First-principles data

CaNiGe2 (Cmcm), r2SCAN structure, axes c < a < b by r2SCAN+SOC → ⟨vF⟩ 6.55 ×10⁵ m/s
InGaZnO4 (amorphous, quench rate = 270 K/ps), In atom (bonded to 6 O; 3.65 Å from the defect) at an O vacancy (charge 0; the missing O was bonded to 2 In and 1 Ga; nearest metals In at 1.7 Å, In at 2.1 Å, Ga at 2.4 Å, Ga at 3.1 Å and Ga at 3.4 Å) by LAK on r2SCAN geometries (remark: such values missed their lab check, which had only other elements; a learned potential made the glass; the structure isn't a minimum in HSE06) → ¹¹⁵In quadrupole coupling C_Q (eQV_zz/h) -178 MHz
Be and Ti co-doped wurtzite GaN (8.33% and 8.33% of cation sites, respectively), no applied stress, one SQS realization with cell contents Ga40Be4Ti4N48 by r2SCAN+rVV10 → crystal density 5.756 g/cm3, effective polar phonon frequency perpendicular to the c axis 553 cm-1, effective polar phonon frequency parallel to c 515 cm-1
interstitial H near the interface of amorphous Al2O3 on amorphous In3GaZn2O8, 0.5 Å into the amorphous In3GaZn2O8 from interface 1, bonded to 1 O at charge +1, bonded to 1 Ga + 1 Zn at charge -1 by r2SCAN meta-GGA (remark: one site in one model; the same calculation in HSE06 missed its lab check) → U_eff = E(q+1) + E(q−1) − 2E(q) at q = 0 -3.47 eV
clean C54-TiSi2(001), reaction Ru(acac)2(CO)2 → Ru(acac)(CO)2* + acac* (with further changes of bonds; Ru(acac)2(CO)2 = bis(acetylacetonato)dicarbonylruthenium), in-plane cell area 1.57 nm² by rev-vdW-DF2//r2SCAN+rVV10 (remark: not checked against measurements; other bonds change too; the slab has a lower form) → reaction energy before product desorption, relative to the separated reactants -4.16 eV
VSi2 (P6_222), free-standing (0001) slab, 0.42 nm thick,, thickness of 2 atomic planes by RPBE on rescaled r2SCAN geometries → highest atom-resolved magnetic moment 1.50 Bohr magnetons, lowest signed atom-resolved magnetic moment (positive along the largest moment) -1.50 Bohr magnetons, sum of local magnetic moments per 6-atom cell 0.00 Bohr magnetons
an isolated pair of neutral V and Hf atoms, lowest electronic state found, head-on collision, by centre-of-mass energy by scalar-relativistic ωB97M-V (remark: not checked against measurements; lacks spin-orbit coupling, which matters here) → distance of closest approach at 1 eV 1.738 angstrom, distance of closest approach at 3 eV 1.636 angstrom, distance of closest approach at 10 eV 1.473 angstrom, distance of closest approach at 30 eV 1.280 angstrom, distance of closest approach at 100 eV 1.044 angstrom
amorphous Si3N4 with 4.3 F and 4.3 NH per nm², surface Si atom (bonded to F and 3 N; 2.2 Å below the surface's top heavy atom) by r2SCAN on r2SCAN+rVV10 geometries (remark: one small patch, and a learned potential made the glass; the surface is metastable, as it has a lower form) → net Bader charge of the silicon atom in the ground state 3.14 e, atoms-in-molecules (AIM) charge on Si with the core vacancy present and its charge counted 3.24 e
Gd substituting for Hf paired with an O vacancy at the 180° domain wall on (010) in polar orthorhombic (Pca2₁) Hf0.5Zr0.5O2, with the tetragonal pattern reversed and the polar layers in register, which is locally Pbca, cations ordered in planes that alternate along c, charge +1, defect at (0, 0, 0) and (0.25, -0.25, -0.25) of the non-polar parent's cell, 3-fold O site, one defect per 53 Å² of wall by PBEsol on r2SCAN+rVV10 geometries (remark: not checked against measurements; the defect partly reverses its neighbours; the defect changes its form as the wall passes; a layer can be half reversed, so the wall's places are only nominal; the defect's form is only metastable; uncorrected for its images' field, which can attract the wall) → E_bind (defect–wall, positive when attractive) -0.054 eV
α-Al2O3 (R-3c), C on O's site, charge +3, C1 symmetry, local vibrational mode: the highest of 2 by r2SCAN meta-GGA (remark: its lab check passed, but had no case like this) → harmonic wavenumber ν̃ 1035 cm-1, harmonic wavenumber ν̃ with the defect's carbon-12 atom replaced by carbon-13 1010 cm-1, harmonic LVM frequency with one ¹⁶O located 1.42 Å from the defect C replaced by ¹⁸O 1022 cm-1
interstitial H near the interface of h-BN on monolayer MoS2, 3.6 Å into the h-BN from interface 2, bonded to 1 N at charge +1, bonded to 2 B at charge -1 by HSE06+D3(BJ) (remark: one site in one model; one charge is only metastable; includes a wider rearrangement of the stack; not converged with the cell's size; this method missed its lab check; includes rebonding) → vertical level above valence band of monolayer MoS2 (charge 0 to +1) 0.07 eV, energy gained by relaxing the defect in charge state +1 from the geometry of charge state 0 3.22 eV, ΔQ = (Σ mi ΔR_i²)^½ between charge states +1 and 0 72.4 amu^½ Å
fluorinated beta-Ga2O3(010), 11.6 F/nm², ligand transfer F* + SiCl4 → Cl* + SiFCl3, which hands Cl to a top Ga atom (originally bonded to 3 F and 2 O; already with 2 Cl in place of as many F), 1.37 nm² slab cell by r2SCAN+rVV10 (remark: the surface is metastable, as it has a lower form) → ZPE(TS) − ZPE(adsorbed state) -0.01 eV, zero-point correction to the apparent activation barrier, measured from the separated reactants 0.01 eV, ZPE correction to the adsorption energy before reaction 0.02 eV
CdTiO3 with the perovskite structure, stress-free, space group Pna21, pseudocubic axes a ≤ b ≤ c, single domain at 0 K and fixed strain by DFT (PBEsol) (remark: the same calculation in r2SCAN+rVV10 missed its lab check; the field probably drives it into or near another form; the cell is polar, so this may be a frozen ferroelectric's response) → large-signal εr (E ∥ b, ±1 MV/cm) 240, b-axis polarization induced by an electric field of 1 MV/cm 21.18 μC cm⁻², energy stored per unit volume in a 1 MV/cm field parallel to b 10.83 J/cm³
amorphous SiO2 with 4.1 OH per nm², reaction [C6H14Si]H* + RuO4 → [C6H14Si]ORuO2(OH)* at a full inhibitor layer of butyl(dimethylamino)dimethylsilane (bound by SiMe2(nBu)(NMe2) + H* → SiC6H15* + C2H7N; 2.1 per nm²), less one molecule per cell,, 1.45 nm² cell, gas at 10 Pa by transition-state theory on HSE06-D3(BJ)//r2SCAN+rVV10 (remark: not checked against measurements; one patch of a glass that a learned potential made; the slab has a lower form; with estimated vibrations) → log10 of the net rate per site in s⁻¹ at 150 °C, for this reaction in the absence of competing ones -5.7, log10 of the net rate per site in s⁻¹ at 250 °C, for this reaction in the absence of competing ones -4.5, log10 of the net rate per site in s⁻¹ at 350 °C, for this reaction in the absence of competing ones -3.6
clean Mo(110), C atom (bonded to 3 H and C; one of 3 alike) of intact adsorbed (2,4-dimethylpentadienyl)(ethylcyclopentadienyl)ruthenium, coverage 0.89 × 10¹⁴ cm⁻² by r2SCAN ΔSCF on r2SCAN+rVV10 geometries (remark: not checked against measurements; partly dissociated, with a bond stretched by over 18%) → initial-state part of the C 1s shift (relative to C bonded to 3 H and C in gaseous Ru(EtCp)(dmpd), 1.52 Å from its heavy neighbour, after adding the adsorbate-free surface's work function) 1.47 eV
amorphous Ga-Zn oxide (Ga:Zn = 1:1), O atom (bonded to 2 Ga and 1 Zn; 3.51 Å from the defect) at an O vacancy holding two H (charge +2; as one H on metal and a hydroxyl; the missing O was bonded to 2 Ga and 1 Zn; nearest metals Ga at 1.7 Å, Ga at 2.1 Å, Zn at 2.2 Å, Zn at 3.3 Å and Zn at 3.5 Å) by r2SCAN meta-GGA (remark: such values missed their lab check; a learned potential made the glass) → electric quadrupole coupling constant C_Q of the O-17 nucleus 5.12 MHz, ηQ 0.64